With HSE06, we obtain for La2CdNiO6 (P2_1/c, No. 14) a calculated least direct gap of 2.64 eV and a calculated band gap with spin-orbit coupling of 2.26 eV.

With HSE06, we obtain for Mg2Ni3O6 (C2/m, No. 12) a calculated least direct gap of 2.33 eV.